Computed values

Formula, Symmetry, System, Functional, Substitution energy E_sub [eV]
zinc blende BeSe, No. 216, "Si replacing Be, 1/27 substitution", PBEsol, 3.93